PtAuCuIn in No. 22 was studied in AM05, where its density of states N(E) averaged over approximately E$_{F}$ ± 0.4 eV equals 0.311 states/eV per atom.